Simulation summary

r²SCAN+rVV10 run on tetragonal zinc tin antimonide [I-42d], (110) slab, 8.9 Å film finished: valence band maximum below the vacuum level = 4.7 eV
SevenNet-l3i5 (machine-learned potential) run on orthorhombic C3MoSi2 [Imm2] finished: Voigt–Reuss–Hill shear modulus = 74.74 GPa, aggregate Young's modulus Y (VRH) = 204.1 GPa, Poisson's ratio νH in the Hill approximation = 0.365, longitudinal sound speed in the polycrystalline material = 8.714 km/s, polycrystalline transverse sound velocity = 4.016 km/s, Debye temperature derived from elastic moduli = 601.4 K
PBEsol run on monoclinic FeNi2Ti2Zr [P2_1/m] finished: density of states within about 0.4 eV of the Fermi energy = 0.762 states/eV per atom
PBE run on rhombohedral Al3Cu2 [R-3m], (10-11) slab, 7.3 Å film finished: surface energy = 1.0 J m-2
LDA run on ScInO3 [R-3], (0001) surface, 14.5 Å film (remark: doubtful: it includes the strain energy of another functional's geometry) finished: surface energy = 1.3 J m-2
PBEsol run on hexagonal Ge3Si [P6_3mc], under -1.6% of biaxial strain in the (0001) plane finished: a-axis lattice constant = 3.903 Å, c-axis length = 13.07 Å
PET-OMat-S+D3(BJ) (machine-learned potential) run on Mg4SSeTe2 [Amm2], N substituting for S, 1 in 4 finished: ΔE_sub = 2.4 eV
LDA run on L12-ordered NiPt3, (111) slab, 9.0 Å film (remark: not the ground state) finished: density of states within about 0.2 eV of the Fermi energy = 1.818 states/eV per atom, spin polarization ratio near the Fermi energy = -42.53 %, largest single-site spin moment (m_max) = 0.766 μB
PBEsol run on Z-phase CrNNb, (100) slab, 6.0 Å film finished: density of states within about 0.2 eV of the Fermi energy = 0.812 states/eV per atom
PBE run on orthorhombic GePb3SSeTe2 [Pmm2] finished: average electron effective mass = 0.15 m0
rev-vdW-DF2 run on hexagonal close-packed lanthanum metal, (0001) slab, 14.9 Å film finished: density of states within about 0.2 eV of the Fermi energy = 2.377 states/eV per atom
PBEsol run on Te8S [C2], (100) surface, 7.4 Å film finished: valence band maximum below the vacuum level = 4.8 eV
PBEsol run on rhombohedral AsB2N [R3m] finished: a-axis lattice constant = 3.003 Å, c-axis length = 14.89 Å, ρ_calc = 4.735 g cm⁻³, average nearest-neighbour interatomic distance = 1.714 Å, mean As–neighbor distance (4 nearest neighbors) = 1.968 Å
PBE run on trigonal C3Ti2Zr [P-3m1], (10-10) slab, 5.5 Å film finished: work function φ = 4.1 eV
r2SCAN run on monoclinic GeSi15 [Cm], neutral vacant silicon site (site 3 of 15), 48-atom cell finished: mean outward relaxation of the nearest neighbours around the defect = -0.015 Å, maximum change in position of a host atom = 0.278 Å
PBE+D3(BJ) run on Al2PAs [R3m], (11-20) surface, 9.9 Å film finished: E_vac − E_CBM = 4.7 eV